Compound & Symmetry & Functional & Remark & Mean distance d$_{avg}$ of the 4 nearest atoms from the Ni site [Å] \\
\hline
Ni$_{2}$CdZnO$_{4}$ & Cm & DFT (PBE) & not the ground state & 2.026 \\
MgNiSe$_{2}$ & Cm & DFT (PBE) & - & 2.365 \\